Computed values

r2SCAN gives a (101)-oriented surface of CaPb (space group P4/mmm) (slab thickness = 11.2 Å) a vacuum work function of 3.40 eV. HSE06 predicts that a (11-20)-oriented surface of TaVMoC2 (space group R3m) (slab thickness = 6.0 Å) has a vacuum work function of 3.83 eV. HISS predicts that Zr6IrSb2 (space group P31m) has a DOS within ~0.4 eV of E_F of 0.509 states/eV per atom. r2SCAN+SOC gives a neutral selenium vacancy defect (site 2 of 5) in Pb2Cd6Se5Te3 (space group P1) (pure-element reservoirs, 32-atom supercell) (remark: doubtful: it includes the strain energy of another functional's geometry) a ΔE_f of 2.72 eV. HSE06 predicts that MgScAu2 (space group Fm-3m) has a DOS within ~0.4 eV of E_F of 0.431 states/eV per atom. EV93 gives YB4 (space group P4/mbm) a DOS within ~0.4 eV of E_F of 0.116 states/eV per atom. HSE06 gives a (110)-oriented surface of Ba2SrGa (space group P4/mmm) (slab thickness = 5.8 Å) (remark: doubtful: it includes the strain energy of another functional's geometry) an E_surf of 0.37 J/m2. PBEsol gives a (11-20)-oriented surface of VWAl (space group P3m1) (slab thickness = 10.8 Å) a DOS within ~0.2 eV of E_F of 0.861 states/eV per atom. HSE06 gives a titanium atom occupying a bismuth lattice site (site 1 of 2) in Sr2Bi2O7 (space group Imma) (site fraction 1/8) a theoretical largest gap near E_F of 2.005 eV, a theoretical occupied-unoccupied gap of 2.005 eV, a total magnetic moment per cell of 1 μ_B and a largest atomic spin magnetic moment of 0.818 μ_B. PBEsol predicts that the (100) surface of BaPtAuBiSb (space group P21/m) (9.8 Å film) has a DOS within ~0.2 eV of E_F of 0.454 states/eV per atom. PBEsol gives a neutral H interstitial in Ti6TaAlC4 (space group P-6m2) (48-atom cell) a DOS within ~0.4 eV of E_F of 0.460 states/eV per atom. PBEsol predicts that a (111)-cut slab of Ti6Al2C (slab thickness of about 14 Å, indexed in the ordered cell, Al atoms nearest the surface replaced with In) has a vacuum work function of 4.46 eV. TASK gives Sc4Ga3Si (space group Pmm2) a DOS within ~0.4 eV of E_F of 0.597 states/eV per atom. PBEsol+DMFT predicts that a (110)-oriented surface of Zr3Fe (space group P4/mmm) (slab thickness = 6.8 Å) has a max. long-lived d moment (PM state) of 0.496 μ_B, an instantaneous d-shell moment (maximum over sites) of 1.831 μ_B and a quasi-particle mass in units of the bare band mass of 1.231. HSE06 gives YZr3Al8 (space group P3m1) a DOS within ~0.4 eV of E_F of 0.310 states/eV per atom. PBEsol predicts that a (101)-oriented surface of NiGe4 (space group P4/nbm) (slab thickness = 3.8 Å) has an E_surf of 0.76 J/m2. HSE12 predicts that the (010) surface of CaNbBi2O8 (space group Cmmm) (7.1 Å film) has a DOS within ~0.2 eV of E_F of 0.138 states/eV per atom. PBEsol gives a (10-10)-oriented surface of UCoAl (space group P-62m) (slab thickness = 16.7 Å) (remark: doubtful) a DOS within ~0.2 eV of E_F of 1.580 states/eV per atom and a largest atomic spin magnetic moment of 1.633 μ_B. HSE06 predicts that Ti3Ni3GeSi2 (space group P-62m) has a theoretical bandgap energy of 0.00 eV. PBEsol predicts that neutral antisite germanium on the mercury sublattice in HgGeF6 (space group R-3) (pure-element reservoirs, 32-atom supercell) has a ΔE_f of -1.77 eV. r2SCAN predicts that a neutral iron vacancy defect (site 2 of 3) in Hf2ZrFe9 (space group R-3m) (36 atoms per supercell) has a DOS within ~0.4 eV of E_F of 0.572 states/eV per atom, a spin polarization P close to the Fermi level of -21.20 %, a total magnetic moment per cell of 50.06 μ_B and a largest atomic spin magnetic moment of 2.459 μ_B. HSE06 predicts that Te substituting for Br in K3F2Br (space group Immm) (1 in 5) has a theoretical largest gap near E_F of 3.041 eV, a theoretical occupied-unoccupied gap of 1.330 eV and a total magnetic moment per cell of 1 μ_B. r2SCAN gives a (100)-oriented surface of Sc3Mo4 (space group I4/mmm) (slab thickness = 6.3 Å) a DOS within ~0.2 eV of E_F of 1.554 states/eV per atom. r2SCAN gives Ca2Mg2Ag5Au3In4 (space group Cm) a V/N of 20.3 Å3/atom. PET-OMat-S (machine-learned potential) gives a neutral selenium vacancy defect (site 2 of 6) in Pb6SnSSe6 (space group Cm) (pure-element reservoirs, 42-atom supercell) a ΔE_f of 2.09 eV. B3LYP predicts that Mg4Zn4SeTe7 (space group Pmm2) has a theoretical bandgap energy of 2.42 eV. SevenNet-0 (machine-learned potential) gives Li5PbNb2O8 (space group P2) (close pair) (remark: doubtful: a label or description may not fit the structure that was computed) a defect pairing energy (negative when pairing is favourable) of -0.739 eV. TASK gives a (010)-oriented surface of CdS (space group Pmmn) (slab thickness = 6.4 Å) an ionization potential of 6.11 eV. Experiment gives CdS (P63mc) an ionisation energy of 7.21 eV. r2SCAN gives V5InBC (space group Imm2) a theoretical bandgap energy of 0.00 eV. HSE06 gives Zn substituting for Al (site 1 of 2) in Sc9Al3O2 (space group P-3m1) (1 in 6) a DOS within ~0.4 eV of E_F of 0.720 states/eV per atom. r2SCAN predicts that Nb4RhPt3 (space group P4/mmm) has an a of 2.813 angstrom, a c lattice constant of 16.21 angstrom, a D_calc of 13.72 g/cc, an average nearest-neighbor distance ⟨d_NN⟩ of 2.799 angstrom and a shortest interatomic distance of 2.776 angstrom. r2SCAN gives Ta2W2SSe7 (space group P3m1) a DOS within ~0.4 eV of E_F of 0.344 states/eV per atom.